According to HSE06, a neutral vacancy on the copper sublattice in Y-Co-Cu compound Y5Co2Cu [#69] (32-atom cell) has an electronic density of states near the Fermi level (within about 0.4 eV) of 0.783 states/eV per atom.